crystal & functional & initial-state Ga-F bond length for the ligand that is lost [angstrom] & sum of Wiberg-Mayer bond orders to the leaving ligand & relaxed bond force constant k_relaxed for the bond that dissociates [N/m] & q_Bader(leaving ligand) in the reactant [e] & vertical bond dissociation energy, electronic energy only [kJ/mol] \\
\hline
gas-phase reaction GaF2Cl → GaFCl + F & PBE0-D3(BJ) & 1.720 & 0.72 & 459 & -0.70 & 496 \\